DFT results

Crystal; Space group; Case; Theory; Remark; Transition level above valence band (+1/0) [eV]; Transition level below conduction band (+1/0) [eV]
monoclinic ordered Hf0.5Zr0.5O2; Pc; pair made of yttrium substituting for hafnium and yttrium substituting for hafnium, compositionally ordered alloy; HSE06; the host may rearrange around Y_Hf–Y_Hf(+1); 0.50; 5.08